At the HSE06 level, K2Zn(NH2)4 (potassium amidozincate) (P-1) shows a theoretical band gap of 3.63 eV.
According to r²SCAN, a (10-12)-oriented ω-hafnium metal surface has a WF of 3.65 eV. In experiments on Hf (P63/mmc), the work function is 3.53 eV (Richardson plot, bulk metal, thermionic emission).
According to r2SCAN+rVV10, PbS (lead sulphide) (Pnma) has an a-axis lattice thermal conductivity at 300 K (r2SCAN, phonon BTE) of 0.83 W/m·K, a κph(300 K) parallel to b from the Peierls–Boltzmann equation at the r²SCAN level of 2.34 W/m·K, a c-axis phonon thermal conductivity κph at T = 300 K (Boltzmann transport equation, r²SCAN meta-GGA) of 2.18 W/m·K, a MFP below which phonons contribute 50% of κ_lat at 300 K (r²SCAN, BTE) of 8.5 nm, a mean κ_lat at 300 K with no phonon–isotope scattering (r2SCAN phonon BTE) of 1.79 W/m·K and a Γ_4ph/Γ_total of heat-carrying phonons at 300 K (r2SCAN, BTE) of 10.0 %. Experiment gives PbS (galena, Fm-3m) a thermal conductivity of 2.28 W/(m K) (polycrystal, 298 K).
According to Boltzmann equation in r2SCAN, BaCu2GeS4 (P3_121) has an off-diagonal share of the lattice thermal conductivity at 300 K from r2SCAN Boltzmann transport of 10.71 %, a max-to-min anisotropy ratio of the phonon thermal conductivity at 300 K from r²SCAN BTE calculations of 1.08, a worst-direction phonon thermal conductivity kph at 300 K (Boltzmann transport, r2SCAN) of 1.71 W/m·K, an average relative linewidth ⟨Γ/ω⟩ at 300 K from the r2SCAN phonon Boltzmann equation of 4.61 % and a Tr(κL)/3 (r2SCAN, T = 300 K) of 1.8 W/m·K.
According to r²SCAN, Sr3In (P6_3/m) has an enthalpy of formation of -0.33 eV per atom.
At the r²SCAN level, a (11-20)-oriented BaHfSi3O9 surface (P-6c2) shows an E_surf of 1.50 J/m^2.
At the G0W0 from r2SCAN level, Ti2ZnN MAX phase shows a hot-electron lifetime at 2 eV (G0W0) of 4.5 fs, an inelastic mean free path (IMFP) of 2 eV electrons from G₀W₀ of 1.2 nm, an inelastic mean free path (IMFP) of 5 eV electrons from G₀W₀ of 0.4 nm, a G0W0 hole lifetime at 2 eV of 3.2 fs and an inelastic scattering length of holes at 2 eV in the G0W0 approximation of 0.85 nm.
According to r²SCAN, Tb2Sn2O7 (terbium tin oxide) (Fd-3m) has an enthalpy of formation of -2.86 eV per atom.
At the HSE06+D3 level, BaSnS3 (Pnma) shows a volume of 23.4 A^3/atom.
At the r2SCAN+rVV10 level, CuMg2AlTe4 (I-42m) shows an elastic shear modulus of 18 GPa and a modulus of elasticity in tension of 47 GPa.
According to r²SCAN, ThNiSn (F-43m) has an enthalpy of formation of -0.73 eV per atom.
According to r²SCAN, the (0001) surface of Sc2ZrCo9 (R-3m) has an E_surf of 2.05 J/m^2.